a-SiO2 slab with 4.1 surface OH per nm², H2O adsorbed on a full inhibitor layer of benzotriazole (bound by benzotriazole + OH* → C6H4N3* + H2O; 2.1 per nm²), 1.45 nm² cell; rev-vdW-DF2//r²SCAN+rVV10 (remark: r2SCAN+rVV10 missed its lab check on layers' densities and losses; one patch of a glass that a learned potential made; the slab has a lower form); non-dissociative adsorption energy (negative if bound) -0.64 eV
pristine W(110), MoO2Cl2 adsorbed on a full inhibitor layer of (dimethylamino)trimethylsilane (bound by SiMe3(NMe2) → SiC5H14N* + ½ H2; 2.0 per nm²), less one molecule per cell,, 1.48 nm² cell; optB88-vdW//r²SCAN+rVV10 (remark: not checked against measurements; the adsorbed precursor has a lower state, perhaps behind a barrier); non-dissociative adsorption energy (negative if bound) -4.66 eV